r2SCAN+rVV10 gives Fm-3m LiCl(100) on P41212 SiO2(001) a smallest cross-interface atomic separation of 1.84 Å and an interfacial dipole of -2.19 eV.
r²SCAN gives Ti10Sn2N5 in I4/mmm a magnetic moment per atom of 0.0 Bohr magnetons per atom.